DFT results

- near-interface oxygen vacancy in a-HfO2/a-In2O3, a-HfO2 side of interface 1, d = 5.4 Å: TASK (remark: one site in one model; one charge is only metastable; the defect moves or rebonds away from this site; a lower structure may be missing; the same calculation in HSE06 missed its lab check) defect level (+2/+1) above EV of a-In2O3 4.96 eV, defect level (+2/0) above EV of a-In2O3 3.95 eV